{"formula": "α-cristobalite SiO₂(101) with single silanols (one OH per surface Si) at 4.9 per nm²", "case": "reaction O-Si(SiCl3)Cl2* + H2O + H2O → O-Si(SiCl3)Cl(OH)* + HCl + H2O (co-reactant's ligand exchange; following O-H* + Si2Cl6 → O-Si(SiCl3)Cl2* + HCl; the grafted Si is bonded to one O of the surface; SiCl3 = trichlorosilyl), surface supercell of 1.63 nm²", "xc": "r2SCAN+rVV10", "remark": "this method missed its lab check on barriers", "energy barrier measured from the adsorbed state [eV]": 0.57, "ΔE_TS with reactants at infinite separation as reference [eV]": -0.63, "reverse barrier height with respect to the products in their adsorbed state [eV]": 0.19, "overall kinetic barrier for reaction and desorption (largest cumulative climb between any state and a later one) [eV]": 1.25}
{"formula": "adsorbate-free Si(001)-(2×1)", "case": "reaction SiHCl3(g) → SiCl3* + H* (dissociative adsorption) at neighbouring atoms of two dimers in one row (bare Si and bare Si), surface supercell of 2.36 nm²", "xc": "RPBE//r2SCAN+rVV10", "remark": "r2SCAN+rVV10 missed its lab check on barriers; the path was followed in a higher electronic state", "energy barrier measured from the adsorbed state [eV]": 0.34, "ΔE_TS with reactants at infinite separation as reference [eV]": 0.51, "energy barrier of the reverse step [eV]": 1.81, "energetic span δE, max(E_j − E_i) with state j after state i [eV]": 0.51}